1. LaCoGeN (P4/nmm), (100) surface, 9.6 Å film: DFT-PBEsol work function Φ 3.26 eV
2. Zr5FePt2 (Pbam), (100) surface, 3.6 Å film: DFT (LDA) (remark: doubtful: it includes the strain energy of another functional's geometry) γ_surf 1.89 J/m2
3. Ta3WMo intermetallic (C2/m, monoclinic): BEEF-vdW theoretical bandgap energy 0.00 eV
4. Pb7S5SeTe (Cm), neutral S vacancy (site 2 of 5), 42-atom cell: TM theoretical maximum gap around the Fermi energy 0.241 eV, theoretical HOMO-LUMO gap 0.220 eV
5. BaAg3Sn intermetallic (I4mm, tetragonal), (100) face, 5.0 Å slab: r2SCAN+rVV10+SOC theoretical bandgap energy 0.00 eV
6. Ba2Pt6GaAs (R-3m): DFT-r2SCAN density of states N(E) averaged over approximately EF ± 0.4 eV 0.367 states/eV per atom
7. magnesium scandium gold silicide MgScAu2Si2 (P-6m2, hexagonal), (11-20) face, 8.4 Å slab: r2SCAN+SOC γ_surf 1.44 J/m2
8. Cd2ZnS2Se (Cm, monoclinic): PBEsol0 theoretical maximum gap around the Fermi energy 2.409 eV, theoretical HOMO-LUMO gap 2.409 eV
9. ordered Sr0.5Ca1.5Au3Ag (F222, orthorhombic): PET-OMat-S (machine-learned potential) maximum phonon frequency at Γ (simulation cell) 185.8 1/cm
10. CaAuAl intermetallic (P4/nmm, tetragonal), (100) face, 10.7 Å slab: MS-B86bl work function Φ 3.54 eV
11. lanthanum palladium nickel boride LaPdNi3B (P6/mmm, hexagonal), manganese-on-nickel substitution (Mn_Ni), on 1 of 18 sublattice sites: DFT-r2SCAN substitution energy 0.59 eV
12. magnesium bismuth oxide MgBi4O8 (P-1, triclinic), fluorine-on-oxygen substitution (F_O) (next to 3 Bi), dopant: F, 6.25%: DFT-r2SCAN M_tot per cell 1 μ_B, maximum site-projected spin moment 0.191 μ_B
13. Sr2Zn3Ga4Si (P-4m2), neutral Ga vacancy (site 1 of 3), 30-atom cell, from the pure elements: MACE-MPA-0 (machine-learned potential) E_f 1.08 eV
14. ordered LaHf0.5Zr0.5Pt(001) slab (Ibam, orthorhombic), 4.7 Å slab: DFT-HSE06 work function Φ 2.71 eV
15. Sn3AsTe2(001) slab (C2/m, monoclinic), 13.1 Å slab: vdW-DF3-opt1 (remark: doubtful: it includes the strain energy of another functional's geometry) γ_surf 0.36 J/m2
16. calcium lanthanum zirconium oxide CaLa2ZrO6 (R-3, rhombohedral), (11-20) face, 11.9 Å slab: DFT (LDA) E_vac − E_CBM 2.27 eV
17. CdAt2 (R-3m), sheet, 2 layers: r2SCAN+D3(BJ) VBM depth below vacuum 6.01 eV
18. BaSr2Pd intermetallic (Cmcm, orthorhombic): MS1 density of states N(E) averaged over approximately EF ± 0.4 eV 0.724 states/eV per atom
19. Ta2Nb2Ir5 (Immm): DFT-PBEsol formation energy per atom -0.53 eV atom⁻¹
20. GdNbO4 (C2/c), (010) surface, 16.5 Å film: DFT-r2SCAN VBM depth below vacuum 7.31 eV
21. LiSrAs (Pnma): MACE-MPA-0 (machine-learned potential) formation energy per atom -1.03 eV atom⁻¹
22. BaPd2Al5 intermetallic (Immm, orthorhombic), (010) face, 11.0 Å slab: BEEF-vdW density of states N(E) averaged over approximately EF ± 0.2 eV 0.448 states/eV per atom
23. Zn4SbPN6 (Cm, monoclinic): WC formation energy per atom -0.31 eV atom⁻¹
24. BaCdOS, slab model of the (11-20) surface, around 8 Å in thickness, indices relative to the ordered structure's axes, outermost Ba exchanged for Pb: SG4 VBM depth below vacuum 5.40 eV
25. Mg2YAg intermetallic (Cmcm, orthorhombic), hafnium-on-yttrium substitution (Hf_Y), on 1 of 8 sublattice sites: PET-OMat-S (machine-learned potential) substitution energy 1.40 eV
26. iridium nickel silicide IrNiSi (F-43m, cubic), (110) face, 11.5 Å slab: r2SCAN+rVV10 work function Φ 5.09 eV
27. tantalum arsenide TaAs (P63/mmc, hexagonal), (10-10) face, 8.7 Å slab: DFT-PBEsol work function Φ 4.39 eV
28. ordered Hf0.5ZrTi0.5N (Amm2, orthorhombic): DFT-PBEsol cell volume per atom 14.6 A^3/atom
29. Nb3Ni intermetallic (Pm-3n, cubic), platinum-on-nickel substitution (Pt_Ni), on 1 of 8 sublattice sites: r2SCAN+rVV10 substitution energy -1.56 eV
30. FeCo4Ni8 intermetallic (C2/m, monoclinic), (001) face, 10.1 Å slab: BEEF-vdW (remark: doubtful: it includes the strain energy of another functional's geometry) γ_surf 2.62 J/m2
31. SnPt3S5Te3 (P1, triclinic): mBEEF density of states N(E) averaged over approximately EF ± 0.4 eV 0.196 states/eV per atom
32. Y8SbAs3Te4 (R-3m), neutral Sb-on-Y antisite (next to 3 As and 3 Te), 32-atom cell: DFT (LDA) density of states N(E) averaged over approximately EF ± 0.4 eV 0.371 states/eV per atom